First-principles data

* gaseous Ge(OH)(OiPr), name: hydroxo(isopropoxo)germanium: ωB97M-V//ωB97X-D3(BJ) Ge 4p contribution to the orbital occupied by the extra electron at the optimized anion geometry 82 %, O 2p contribution to the orbital occupied by the extra electron at the optimized anion geometry 12 %, proportion of the additional electron's orbital in the relaxed negative ion not described by the free atoms' occupied shells 6 %, RMS orbital radius of the additional electron in the relaxed negative ion 2.3 angstrom
* gaseous GeCl(OEt), name: chloro(ethoxo)germanium: ωB97M-V//ωB97X-D3(BJ) Ge 4p contribution to the orbital occupied by the extra electron at the optimized anion geometry 88 %, Cl 3p contribution to the orbital occupied by the extra electron at the optimized anion geometry 5 %, RMS orbital radius of the additional electron in the relaxed negative ion 2.0 angstrom
* gaseous Ge(SiH3)3, name: tris(silyl)germanium: ωB97M-V//ωB97X-D3(BJ) Ge 4p contribution to the orbital occupied by the extra electron at the optimized anion geometry 56 %, Ge 4s contribution to the orbital occupied by the extra electron at the optimized anion geometry 18 %, H 1s contribution to the orbital occupied by the extra electron at the optimized anion geometry 13 %, Si 3p contribution to the orbital occupied by the extra electron at the optimized anion geometry 9 %, RMS orbital radius of the additional electron in the relaxed negative ion 2.1 angstrom
* gaseous GeBrI, name: bromoiodogermylene: ωB97M-V//ωB97X-D3(BJ) Ge 4p contribution to the orbital occupied by the extra electron at the optimized anion geometry 83 %, I 5p contribution to the orbital occupied by the extra electron at the optimized anion geometry 8 %, Br 4p contribution to the orbital occupied by the extra electron at the optimized anion geometry 7 %, RMS orbital radius of the additional electron in the relaxed negative ion 2.0 angstrom